Calculated properties

Al₉TaTi₂ in I4/mmm, tetragonal was studied in DFT (r2SCAN), where its density ρ equals 4.58 g cm⁻³, its decomposition energy (negative if stable) equals 4 meV atom⁻¹ and its density of states at the Fermi level equals 0.26 per eV per atom.